First-principles data

Calculations on Mo(CO)6 adsorbed on a full inhibitor layer of trichloro(propyl)silane (bound by Si(nPr)Cl3 → SiC3H7Cl2* + Cl*; 1.7 per nm²), less one molecule per cell, on bare TiN(100) (1.78 nm² cell) with optB88-vdW//r2SCAN+rVV10 (remark: not checked against measurements; its electronic state is in doubt) yield a molecular adsorption energy (negative if bound) of -1.34 eV.

Calculations on tetrakis(dimethylamido)hafnium adsorbed on a full inhibitor layer of butanethiol (bound by BuSH → C4H9S* + ½ H2; 5.9 per nm²) on clean copper (100) surface (surface cell area 1.01 nm²) with optB88-vdW//r2SCAN+rVV10 (remark: not checked against measurements) yield a molecular adsorption energy (negative if bound) of -0.93 eV.

With r2SCAN+rVV10, we obtain for ZrCl4 adsorbed on a full inhibitor layer of (dimethylamino)trimethylsilane (bound by SiMe3(NMe2) + H* → SiC3H9* + C2H7N; 2.5 per nm²), less one molecule per cell, on a-HfO$_2$ slab with 6.7 surface OH per nm² (surface cell area 1.19 nm²) (remark: not checked against measurements; one patch of a glass that a learned potential made) a molecular adsorption energy (negative if bound) of -2.24 eV.

With r2SCAN+rVV10, we obtain for hydridodimethylaluminium adsorbed on a full inhibitor layer of (dimethylamino)trimethylsilane (bound by SiMe3(NMe2) + H* → SiC3H9* + C2H7N; 2.8 per nm²) on a-SiO$_2$ slab with 4.1 surface OH per nm² (surface cell area 1.45 nm²) (remark: not checked against measurements; one patch of a glass that a learned potential made; the slab has a lower form) a molecular adsorption energy (negative if bound) of -0.81 eV.